isolated neutral Cu–Ir atom pair, sign convention: + for a positive Ir end, state: lowest found; scalar-relativistic r2SCAN; dipole at 1.4 Å internuclear separation 0.76 D; dipole at 1.5 Å internuclear separation 0.40 D; dipole at 1.6 Å internuclear separation 0.15 D; dipole at 1.8 Å internuclear separation -0.39 D; dipole at 2 Å internuclear separation -0.77 D; dipole at 2.2 Å internuclear separation -1.04 D
gaseous Ru(nacnac)2, nacnac: N,N'-dimethyl-2,4-pentanediiminato; PBE0-D3(BJ) (remark: a ground state's spin is unsure); dipole moment μ 0.10 D; HOMO energy level -4.27 eV; calculated HOMO–LUMO gap 3.63 eV; vibrational zero-point energy 1021.8 kJ/mol; S°(298 K) 639 J/(mol K); wavenumber of the strongest IR-active mode in the harmonic approximation 3016 cm⁻¹
isolated neutral Zr–Ba atom pair, sign convention: + for a positive Ba end, state: lowest found; scalar-relativistic r2SCAN; dipole at 1.4 Å internuclear separation 0.53 D; dipole at 1.5 Å internuclear separation 0.69 D; dipole at 1.6 Å internuclear separation 0.77 D; dipole at 1.8 Å internuclear separation 1.13 D; dipole at 2 Å internuclear separation 1.85 D; dipole at 2.2 Å internuclear separation 4.48 D
an isolated pair of neutral Li and Se atoms, lowest electronic state found, positive if the Se end is positive; scalar-relativistic r2SCAN; dipole at 0.35 Å internuclear separation 3.87 D; dipole at 0.4 Å internuclear separation 3.93 D; dipole at 0.45 Å internuclear separation 3.45 D; dipole at 0.5 Å internuclear separation 2.68 D; dipole at 0.6 Å internuclear separation 1.82 D; dipole at 0.7 Å internuclear separation 1.50 D
isolated neutral Ca–Tl atom pair, sign convention: + for a positive Tl end, state: lowest found; scalar-relativistic r2SCAN; dipole at 0.7 Å internuclear separation -2.85 D; dipole at 0.8 Å internuclear separation -2.25 D; dipole at 0.9 Å internuclear separation -3.52 D; dipole at 1 Å internuclear separation -4.43 D; dipole at 1.1 Å internuclear separation -5.45 D; dipole at 1.2 Å internuclear separation -6.39 D
gaseous ZrMe3; PBE0-D3(BJ); dipole moment μ 0.62 D; HOMO energy level -4.73 eV; calculated HOMO–LUMO gap 3.38 eV; vibrational zero-point energy 262.6 kJ/mol; S°(298 K) 388 J/(mol K); wavenumber of the strongest IR-active mode in the harmonic approximation 542 cm⁻¹
isolated neutral C–Tc atom pair, sign convention: + for a positive Tc end, state: lowest found; scalar-relativistic r2SCAN; dipole at 0.45 Å internuclear separation -0.72 D; dipole at 0.5 Å internuclear separation -1.12 D; dipole at 0.6 Å internuclear separation -1.57 D; dipole at 0.7 Å internuclear separation -1.46 D; dipole at 0.8 Å internuclear separation 1.15 D; dipole at 0.9 Å internuclear separation 1.84 D
gaseous ZnC12H19NO, the monomer of Zn2(C10H14NO)2(Et)2 (C10H14NO has SMILES Cc1cccc(CC(C)(C)[O-])n1), from the crystal with space group P1, 1 formula unit per primitive cell; rev-vdW-DF2; permanent dipole moment 5.37 D
gaseous Mo(SiH3)2(CO)5; ωB97X-D3(BJ); total dipole moment 1.60 D
isolated neutral Ru–Bi atom pair, sign convention: + for a positive Bi end, state: lowest found; scalar-relativistic r2SCAN; dipole at 0.9 Å internuclear separation 1.41 D; dipole at 1 Å internuclear separation 0.99 D; dipole at 1.1 Å internuclear separation 0.98 D; dipole at 1.2 Å internuclear separation 1.08 D; dipole at 1.3 Å internuclear separation 0.95 D; dipole at 1.4 Å internuclear separation 1.50 D
gaseous TeMe(SiH3); PBE0-D3(BJ); dipole moment μ 1.17 D; HOMO energy level -6.16 eV; calculated HOMO–LUMO gap 5.28 eV; vibrational zero-point energy 161.7 kJ/mol; S°(298 K) 338 J/(mol K); wavenumber of the strongest IR-active mode in the harmonic approximation 881 cm⁻¹
an isolated pair of neutral Cl and Cu atoms, lowest electronic state found, positive if the Cu end is positive; scalar-relativistic r2SCAN; dipole at 0.2 Å internuclear separation 0.70 D; dipole at 0.25 Å internuclear separation 0.38 D; dipole at 0.3 Å internuclear separation -3.99 D; dipole at 0.35 Å internuclear separation -4.08 D; dipole at 0.4 Å internuclear separation -4.10 D; dipole at 0.45 Å internuclear separation -3.98 D
gaseous [Mg(NHMe)2]2; PBE0-D3(BJ); dipole moment μ 0.80 D; HOMO energy level -5.26 eV; calculated HOMO–LUMO gap 4.40 eV; vibrational zero-point energy 566.3 kJ/mol; S°(298 K) 551 J/(mol K); wavenumber of the strongest IR-active mode in the harmonic approximation 2954 cm⁻¹
an isolated pair of neutral Ca and I atoms, lowest electronic state found, positive if the I end is positive; scalar-relativistic r2SCAN; dipole at 2 Å internuclear separation -2.66 D; dipole at 2.2 Å internuclear separation -2.46 D; dipole at 2.4 Å internuclear separation -2.75 D
an isolated pair of neutral O and W atoms, lowest electronic state found, positive if the W end is positive; scalar-relativistic r2SCAN; dipole at 0.5 Å internuclear separation 0.02 D; dipole at 0.6 Å internuclear separation 0.27 D; dipole at 0.7 Å internuclear separation 0.31 D; dipole at 0.8 Å internuclear separation -3.99 D; dipole at 0.9 Å internuclear separation -3.20 D; dipole at 1 Å internuclear separation -3.69 D
isolated neutral Ne–Ir atom pair, sign convention: + for a positive Ir end, state: lowest found; scalar-relativistic r2SCAN; dipole at 1.2 Å internuclear separation -3.32 D; dipole at 1.3 Å internuclear separation -2.72 D; dipole at 1.4 Å internuclear separation -2.28 D; dipole at 1.5 Å internuclear separation -2.12 D; dipole at 1.6 Å internuclear separation -1.83 D; dipole at 1.8 Å internuclear separation -1.59 D
gaseous C12H28GeO4 (SMILES CC(C)[O][Ge]([O]C(C)C)([O]C(C)C)[O]C(C)C), from the crystal with space group I41/a, 2 formula units per primitive cell; rev-vdW-DF2; permanent dipole moment 0.16 D; lowest harmonic frequency 16 cm⁻¹; average Ge-O bond distance 1.775 Å
isolated neutral K–Mo atom pair, sign convention: + for a positive Mo end, state: lowest found; scalar-relativistic r2SCAN; dipole at 0.6 Å internuclear separation 1.58 D; dipole at 0.7 Å internuclear separation 2.08 D; dipole at 0.8 Å internuclear separation 3.47 D; dipole at 0.9 Å internuclear separation 2.05 D; dipole at 1 Å internuclear separation 0.16 D; dipole at 1.1 Å internuclear separation 0.53 D
isolated neutral Co–Ni atom pair, sign convention: + for a positive Ni end, state: lowest found; scalar-relativistic r2SCAN; dipole at 2 Å internuclear separation -0.14 D
gaseous Sb(SiH3)2, name: bis(silyl)antimony; ωB97M-V without VV10//ωB97X-D3(BJ); permanent dipole moment 0.16 D
isolated neutral Zr–Ag atom pair, sign convention: + for a positive Ag end, state: lowest found; scalar-relativistic r2SCAN; dipole at 1.3 Å internuclear separation -5.75 D; dipole at 1.4 Å internuclear separation -3.67 D; dipole at 1.5 Å internuclear separation -3.57 D; dipole at 1.6 Å internuclear separation -1.18 D; dipole at 1.8 Å internuclear separation -2.31 D; dipole at 2 Å internuclear separation -2.00 D
an isolated pair of neutral Fe and Xe atoms, lowest electronic state found, positive if the Xe end is positive; scalar-relativistic r2SCAN; dipole at 0.3 Å internuclear separation 0.71 D; dipole at 0.35 Å internuclear separation 0.91 D; dipole at 0.4 Å internuclear separation 1.53 D; dipole at 0.45 Å internuclear separation -0.49 D; dipole at 0.5 Å internuclear separation -0.71 D; dipole at 0.6 Å internuclear separation -1.01 D
isolated neutral B–As atom pair, sign convention: + for a positive As end, state: lowest found; scalar-relativistic r2SCAN; dipole at 0.35 Å internuclear separation 3.97 D; dipole at 0.4 Å internuclear separation 2.67 D; dipole at 0.45 Å internuclear separation 1.18 D; dipole at 0.5 Å internuclear separation 0.72 D; dipole at 0.6 Å internuclear separation 0.70 D; dipole at 0.7 Å internuclear separation 0.90 D
gaseous AlH2(NEtMe), name: (ethylmethylamido)dihydridoaluminium; ωB97M-V without VV10//ωB97X-D3(BJ); permanent dipole moment 1.05 D
isolated neutral He–Os atom pair, sign convention: + for a positive Os end, state: lowest found; scalar-relativistic r2SCAN; dipole at 0.8 Å internuclear separation 1.10 D; dipole at 0.9 Å internuclear separation 0.96 D; dipole at 1 Å internuclear separation 0.78 D; dipole at 1.1 Å internuclear separation 0.57 D; dipole at 1.2 Å internuclear separation 0.35 D; dipole at 1.3 Å internuclear separation -0.26 D
isolated neutral In–Pt atom pair, sign convention: + for a positive Pt end, state: lowest found; scalar-relativistic r2SCAN; dipole at 1.5 Å internuclear separation -0.94 D; dipole at 1.6 Å internuclear separation -1.07 D; dipole at 1.8 Å internuclear separation -1.23 D; dipole at 2 Å internuclear separation -1.34 D; dipole at 2.2 Å internuclear separation -1.35 D
gaseous Ni(CO)(CNMe), name: carbonyl(methyl isocyanide)nickel; ωB97M-V without VV10//ωB97X-D3(BJ); permanent dipole moment 6.49 D
gaseous PtH(SiHCl2)(CH3)2; ωB97X-D3(BJ) (remark: a species has a lower, rearranged form); total dipole moment 1.50 D
isolated neutral Ru–Ag atom pair, sign convention: + for a positive Ag end, state: lowest found; scalar-relativistic r2SCAN; dipole at 2.4 Å internuclear separation -0.53 D
gaseous [ZnH(OtBu)]2; PBE0-D3(BJ); dipole moment μ 0.02 D; HOMO energy level -7.48 eV; calculated HOMO–LUMO gap 7.24 eV; vibrational zero-point energy 695.3 kJ/mol; S°(298 K) 563 J/(mol K); wavenumber of the strongest IR-active mode in the harmonic approximation 460 cm⁻¹
gaseous Nb(acac)(OMe)2Cl2, from the crystal with space group P21/c, 4 formula units per primitive cell; rev-vdW-DF2; permanent dipole moment 3.24 D; average Nb-Cl bond distance 2.392 Å; average Nb-O bond distance 1.982 Å
gaseous [InMe2Cl]2; PBE0-D3(BJ); dipole moment μ 0.07 D; HOMO energy level -7.46 eV; calculated HOMO–LUMO gap 6.79 eV; vibrational zero-point energy 381.6 kJ/mol; S°(298 K) 576 J/(mol K); wavenumber of the strongest IR-active mode in the harmonic approximation 749 cm⁻¹